crystal; space group; system; method; remark; result
OH-terminated α-cristobalite SiO₂(101) bearing 4.9 single Si–OH groups per square nanometer; -; "C atom (in C3MnO3; bonded to O and Mn; one of 3 alike) of the adsorbed product of the step O-H* + Mn(MeCp)(CO)3 → O-Mn(CO)3* + MeCpH, adsorbate coverage of 0.61 per nm²"; r²SCAN on r²SCAN+rVV10 geometries; "the product may have lower forms; less sure, as electrons probably drifted into a level that the hole pulls down"; "final-state Bader charge of C, including the core-hole charge 0.36 e; Bader electrons gained by the adsorbate upon core-hole creation (overestimates the charge transfer) 0.24"
bare (010)-oriented β-Ga₂O₃ surface; -; "C atom (in C3H9Si; bonded to 3 H and Si; one of 3 alike) of reacted SiHMe3 (split into C3H9Si (on O) and H (on Ga)), adsorbate coverage of 0.73 per nm²"; PBEsol ΔSCF on r²SCAN+rVV10 geometries; "not checked against measurements; the surface is metastable, as it has a lower form; other products may be lower"; core-level C 1s binding-energy shift (relative to C bonded to 3 H and Si in gaseous SiHMe3) -0.19 eV
SiHCl₃(ads) → SiHCl₂(ads) + Cl(ads) on RhSi(011) (MnP structure, b < a < c), Si termination, Si precoverage 12.6 nm⁻²; -; surface cell area 1.58 nm²; RPBE//rev-vdW-DF2; "not checked against measurements; the surface itself rearranges; the search may have missed a lower arrangement of the layer"; energy change of the surface reaction, each species adsorbed on its own -0.74 eV
amorphous In-Ga-Zn-O (In:Ga:Zn = 1:1:2); -; "O atom (bonded to 2 In and 2 Zn; 3.54 Å from the defect) at an O vacancy (charge +2; the missing O was bonded to 4 In; nearest metals In at 2.3 Å, In at 2.4 Å, In at 2.4 Å, Zn at 2.8 Å and In at 3.3 Å)"; LAK on r²SCAN geometries; "such values missed their lab check; a learned potential made the glass; includes a lasting rearrangement of the glass"; C_Q(¹⁷O) 1.77 MHz
ZrO₂(1̄11) (monoclinic, hydroxylated, bridging OH at 4.5 nm⁻²); -; I atom (bonded to C, and to Zr of the surface) of intact adsorbed EtI, adsorbate coverage of 0.75 per nm²; r²SCAN on r²SCAN+rVV10 geometries; -; "I Bader charge (ground state) 0.00 e; final-state Bader charge of I, including the core-hole charge 0.46 e; Bader electrons gained by the adsorbate upon core-hole creation (overestimates the charge transfer) 0.15"
hydroxylated monoclinic-phase HfO₂ (1̄11), OH site density 2.3 per nm² terminal plus 2.3 per nm² bridging; -; "reaction O-SiH2(NHtBu)* + H2O → O-SiH2(OH)* + tBuNH2 (co-reactant's ligand exchange; following O-H* + SiH2(NHtBu)2 → O-SiH2(NHtBu)* + tBuNH2; the grafted Si is bonded to two O of the surface), 1.31 nm² surface cell"; r²SCAN+rVV10; "not checked against measurements; other bonds change too"; "energy change on going from the separated reactants to the separated products -0.23 eV; ΔE_rxn from the separated reactants to the adsorbed products, prior to desorption -1.10 eV; energy of desorption of the gaseous product 0.87 eV"
reactant complex of the gas-phase protolysis Pt(MeCp)(CH3)(OH)2 + H2O → Pt(MeCp)(OH)3 + CH4; -; total electron spin 0; ωB97M-V//ωB97X-D3(BJ); not checked against measurements; ΔH(298 K) relative to separated reactants -46.7 kJ/mol
free-standing (101) slab of tetragonal (P42/nmc) ZrO₂ with 6 cation layers; -; indexed on a 3.6 × 3.6 × 5.2 Å cell, with 2 H2O taken up on each face, doped with 2 Al for Zr and 1 O vacancy per 45 Å² cell, dopants in the second cation layer; PBEsol on r²SCAN+rVV10 geometries; "not checked against measurements; includes a lasting rearrangement of the host; sensitive to the arrangement of H"; change in the vacuum level difference across the slab relative to the undoped slab (surface closer to the dopants minus surface farther away) -0.86 eV
aqueous-phase Si–H bond breaking induced by the NH₂O⁻ ion in the Si native-oxide model cluster Si(OSiH₃)(SiH₃)₂–H; -; 3 additional explicit water molecules, 1 M etchant, associative mechanism; ωB97M-V/SMD//B3LYP-D4; this method missed its lab check; "gas-phase electronic component of the free-energy barrier at 25 °C 128.8 kJ/mol; continuum solvation component of the Gibbs free energy barrier at 25 °C -46.3 kJ/mol; zero-point energy contribution to the Gibbs free energy of activation at 25 °C -14.2 kJ/mol; ΔH‡_thermal (25 °C, excl. ZPE) -1.9 kJ/mol; entropic component of the activation free energy (−TΔS, 25 °C) 6.4 kJ/mol"
Cd-doped GaSb (F-43m, 6.25% of Ga sites substituted, 1.1×10²¹ cm⁻³); -; without spin-orbit coupling, r2SCAN+rVV10 cell size and shape kept as before doping, periodically spaced neutral dopants; LAK on r²SCAN geometries; not checked against measurements; "ratio of doped to pristine band group velocity at the Fermi level, with supercell folding corrected for 0.98; spectral weight retained by the unfolded band at EF 82 %; Cd-derived fraction of the band at the Fermi level EF 4.1 %; pre-doping band weight on the replaced atom at EF 1.5 %"
Ti at the coincidence interface of Ru(0001) with N-terminated WC-type TaN(0001); -; one solute atom per 1.01 nm², matched at 16:13 surface cells, rotated by 13.9°, TaN strained by 2.2% and 2.2%; PBEsol; "the same calculation in r2SCAN missed its lab check; an idealized interface, with no sites tried inside the TaN; the fracture surfaces are metastable"; solute-induced change in the work of separation per solute atom in the Rice-Wang model, solute on the TaN side after fracture (negative = embrittling) -0.64 eV
an O vacancy with added Se near the interface of amorphous SiO2 on amorphous InGaZnO4; -; 1.3 Å into the amorphous InGaZnO4 from interface 1; HSE06; "one site in one model; a metastable level; includes a wider rearrangement of the stack; this method missed its lab check"; "ε(+3/+2) − E_VBM, a-InGaZnO₄ 1.34 eV; ε(+1/0) − E_VBM, a-InGaZnO₄ 1.59 eV"
amorphous GeSe; -; reaction Ge-Se + H2O → Ge-OH + H-Se of one molecule with one Ge-Se bond, at one 2.4 Å bond picked for a low product, with the attacked Ge bonded to 4 Se, and the leaving Se to 2 Ge at an angle of 94° to the bond; r²SCAN on r²SCAN+rVV10 geometries; "not checked against measurements; a learned potential made the glass"; pre-reaction complex (PRC) formation energy from the free gas molecule and the empty glass host 0.03 eV
aqueous-phase scission of the tantalum–oxygen bond in TaO(OH)₂-OTaO(OH)₂ (a molecular model for Ta₂O₅) by the F⁻ ion; -; 1 M etchant, 2 more waters treated explicitly, bond from the metal to the incoming group forms first; PBE0-D3(BJ)/SMD//B3LYP-D4; "this method missed its lab check; the change with temperature is unreliable; rough, as its top isn't a saddle; the metal has fewer neighbors than in many solids, so may react far more easily than its film; the metal may hold too few waters; ωB97M-V's barriers on metals are below measured ones; forms with a further bridge, which can be much lower, were left out"; log₁₀(k_TST/s⁻¹) per bond (80 °C, [etchant] = 1 M) 7.5
diffusion of the pair of substitutional Cu and a vacancy on Ru sites along the Σ9 (221)[1-10] symmetric tilt grain boundary in CsCl-type RuAl; -; -; r²SCAN; not checked against measurements; "energy barrier to migration along [11̄0] 1.77 eV; energy barrier to migration along [114̄] 2.88 eV; minimum migration barrier over directions, relative to the bulk value -0.50 eV; migration barrier in the easiest direction minus the bulk's, plus the segregation energy -1.26 eV"
α-aluminium oxide; No. 167; substitutional Cd impurity at the Al site, charge +1, spin 1, about C3 symmetry, nucleus: O with 4 Al at 1.86 to 1.98 Å, 2.6 Å from the atom with the most spin, mean of 3 alike; HSE06; -; "Fermi contact hyperfine coupling a_iso of ¹⁷O -2.41 MHz; ¹⁷O dipolar hyperfine coupling T (A∥ = a_iso + 2T) -3.12 MHz; nuclear quadrupole coupling constant of ¹⁷O 1.97 MHz; EFG asymmetry parameter η 0.62; ∫(ρ↑ − ρ↓) dV over the atom's Voronoi cell 0.035 electrons; local s-channel spin population (PAW-sphere projection) 0.001 electrons"
surface reaction cyclo[C(CH₂)CHCHCHCH]* -> cyclo[C(CH₂)CCHCHCH]* + H* on Si-terminated ZrSi₂(021) (cell setting with c < a < b); -; -; r²SCAN+rVV10//rev-vdW-DF2; not checked against measurements; energy change of the surface reaction, each species adsorbed on its own -0.50 eV
gas-phase Ir(hfac)(CO)₂ + HI ⟶ IrI(CO)₂ + Hhfac; -; Hhfac: hexafluoroacetylacetone (enol), hfac: hexafluoroacetylacetonate; ωB97M-V//ωB97X-D3(BJ); -; "Eckart tunnelling factor κ at 100 °C for the highest TS 1; Eckart tunnelling factor κ at 200 °C for the highest TS 1; Eckart tunnelling factor κ at 300 °C for the highest TS 1; Eckart tunnelling factor κ at 400 °C for the highest TS 1"
amorphous In-Ga-Zn-O (In:Ga:Zn = 4:1:1); -; "In atom (with a share of the trapped electrons; neighbours O at 2.14, 2.26, 2.31 and 2.35 Å; nearest metal In at 3.37 Å; 4.13 Å from the defect) at interstitial H (charge -1; as a hydroxyl; nearest metals Zn at 2.3 Å, In at 2.6 Å, In at 2.6 Å, Zn at 2.9 Å and In at 3.0 Å)"; HSE06 ΔSCF on r²SCAN geometries; "not checked against measurements; a learned potential made the glass; it may ionize in a larger cell; metals trap two of the electrons, and in HSE06 such forms are almost never as stable as charge +1; without the cell's charged background, about 0.2 eV higher per unit of positive charge"; In 3d chemical shift in binding energy, referenced to the average of all In sites in the defect-free film -1.06 eV
reaction Ni(CH2CHCH2)(Cp)* + H* → Ni(CH2CHCH2)* + CpH* on Ni-terminated δ-Ni2Si(100) (axes b < a < c) precovered with 7.6 H per nm²; -; surface cell area 1.05 nm²; harmonic transition-state theory on rev-vdW-DF2; "this method missed its lab check on clean surfaces' barriers; the layer rearranges into a higher form than its reference, and a lower one may exist; an adsorbate's ring lies on the surface, and has nearly left its metal; the barrier may be too low, as DFT didn't follow the whole path; DFT didn't follow the whole path; may be too fast, as any rise to the separated fragments isn't counted"; "log₁₀(k1/s⁻¹), forward step, per site with θ = 1 for each adsorbed reactant, T = 200 °C 7.8; log₁₀(k1/s⁻¹), forward step, per site with θ = 1 for each adsorbed reactant, T = 300 °C 8.6; log₁₀(k1/s⁻¹), forward step, per site with θ = 1 for each adsorbed reactant, T = 400 °C 9.3"
VN; Fm-3m; cleavage on the (110) plane, cut between atomic planes 1.45 Å apart, with V and N outermost on both sides; RPBE on rescaled r²SCAN geometries; "not checked against measurements; a lower magnetic state may have been missed; may be of another magnetic state; in r2SCAN the structure is unstable, or nearly so, even before it's strained; may depend on the slab's thickness"; relaxed work of separation W_sep in the 1×1 surface cell (both surfaces combined) 3.14 J/m2
crystalline CuCl₂; C2/m; etch reaction CuCl2(s) + H2O(g) → CuCl(OH)(g) + HCl(g); HSE06-D3(BJ)//r²SCAN+rVV10; only r2SCAN+rVV10 has a lab check's verdict; total reaction energy per atom removed 2.93 eV
O interstitial in amorphous In-Ga-O (In:Ga = 1:1); -; where, in charge state 0, a peroxide bond joins an O bound to Ga (1.90 Å) and In (2.18, 2.53 Å) with an O bound to In (2.13, 2.43 Å), EF at the conduction band bottom, referenced to half the energy of O₂; DD-PBE0; "a learned potential made the glass; not checked against measurements, and a related check on crystals missed; a single hole may be bound too weakly; one site in one model; a lower form of another sort isn't counted"; E_f (q = -1) 0.05 eV
clean (0001) facet of hexagonal La₂O₃; -; "gain peak (mostly the antisymmetric C-H stretch of CH3 bonded to N; the lower in wavenumber of 2 such) in the infrared difference spectrum (after less before, reacting groups only, field normal to the surface, 20 cm-1 line width) of the step SiMe3(NMe2) → SiMe3* + NMe2*, cell area 1.2 nm²"; r²SCAN+rVV10; "not checked against measurements; the product may have lower forms"; increase in infrared intensity per cell (equivalent single line of the same height) 25 km/mol